Calculated properties

According to PBEsol+DMFT, nickel on the silicon site (site 3 of 3) in moissanite-6H (silicon carbide) (1 in 24) has a largest paramagnetic-state d-shell local moment at long times of 0.214 μB and a max. d-shell μ<sub>inst</sub> of 1.050 μB.
At the PBEsol+DMFT level, VHf<sub>3</sub>N<sub>4</sub> (space group #166) shows a largest paramagnetic-state d-shell local moment at long times of 0.660 μB and a max. d-shell μ<sub>inst</sub> of 1.854 μB.
According to PBEsol+DMFT, a Fe<sub>2</sub>YGeP(100) slab (space group #107) (7.7 Å film) has a largest paramagnetic-state d-shell local moment at long times of 1.280 μB, a max. d-shell μ<sub>inst</sub> of 2.024 μB and a m*/m<sub>band</sub> of 2.185.
According to PBEsol+DMFT, a neutral Te vacancy (site 1 of 3) in Ti2MnTe6 (space group P-3m1) (36-atom cell) has a largest paramagnetic-state d-shell local moment at long times of 3.512 μB and a max. d-shell μ<sub>inst</sub> of 3.666 μB.
At the PBEsol+DMFT level, Ba3CoTa2O9 (space group P-3m1) shows a largest paramagnetic-state d-shell local moment at long times of 2.867 μB and a max. d-shell μ<sub>inst</sub> of 2.895 μB.
At the PBEsol+DMFT level, the (010) surface of Ca5MnP4 (space group Cm) (4.0 Å film) (remark: not the ground state) shows a largest paramagnetic-state d-shell local moment at long times of 4.677 μB and a max. d-shell μ<sub>inst</sub> of 4.714 μB.
According to PBEsol+DMFT, silicon on the selenium site (site 4 of 4) in 4H-niobium diselenide (3.12% Si) has a largest paramagnetic-state d-shell local moment at long times of 0.266 μB and a max. d-shell μ<sub>inst</sub> of 1.719 μB.
At the PBEsol+DMFT level, AuPd<sub>2</sub>Cr (space group #123) shows a largest paramagnetic-state d-shell local moment at long times of 4.304 μB and a max. d-shell μ<sub>inst</sub> of 4.397 μB.
At the PBEsol+DMFT level, Mn2Cr3WB8 (space group C2) shows a largest paramagnetic-state d-shell local moment at long times of 1.188 μB, a max. d-shell μ<sub>inst</sub> of 2.203 μB and a m*/m<sub>band</sub> of 2.326.
At the PBEsol+DMFT level, BiAgNi<sub>6</sub> (space group #123) shows a largest paramagnetic-state d-shell local moment at long times of 0.240 μB, a max. d-shell μ<sub>inst</sub> of 0.998 μB and a m*/m<sub>band</sub> of 2.059.
According to PBEsol+DMFT, a SnCoRhTi(110) slab (space group #216) (8.7 Å film) (remark: not the ground state) has a largest paramagnetic-state d-shell local moment at long times of 0.550 μB, a max. d-shell μ<sub>inst</sub> of 1.588 μB and a m*/m<sub>band</sub> of 1.496.
At the PBEsol+DMFT level, lithium on the nickel site (site 3 of 3) in Ni<sub>6</sub>Fe (space group #139) (16.7% Li) shows a largest paramagnetic-state d-shell local moment at long times of 2.145 μB and a max. d-shell μ<sub>inst</sub> of 2.563 μB.